Simulation summary

Crystal & Case & Functional & Remark & Equilibrium charge state at EF = E_VBM of monolayer WS₂ [e] & Energetically most favourable defect charge with the Fermi level at the CB edge of a single WS₂ layer [e] \\
\hline
O_i near the a-HfO₂/1L-WS₂ interface & 0.1 Å into the monolayer WS2 from interface 1, bonded to 1 S at charge 0, bonded to 1 H + 1 Hf at charge -2 & HSE06+D3(BJ) & one site in one model; shallow levels aren't counted; the defect moves or rebonds away from this site & 0.00 & -2 \\